Ta2Co (space group I4/mcm) (-2% biaxial strain in the (110) plane) was studied in PBEsol, where its strain energy equals 13.07 meV per atom and its average in-plane stress (tensile positive) equals -7.014 GPa.